crystal & symmetry & theory & result \\
\hline
Lu(SeO$_3$)Cl & Pnma, No. 62 & r2SCAN & ion-clamped dielectric constant (r²SCAN) 3.27 \\
LiYTe$_2$ & R-3m, No. 166 & r2SCAN & ΔH$_f$ -1.5 eV atom⁻¹ \\
Ti$_4$CN$_3$ & Pm-3m, No. 221 & r2SCAN & K$_0$ 290 GPa \\
CuAlTeS & Cc, No. 9 & phonons at Γ and the response to a field (r2SCAN+rVV10) & relative permittivity ε$_r$ (static, AMSET input) 9.5; effective polar optical phonon energy ħω_po 43 meV \\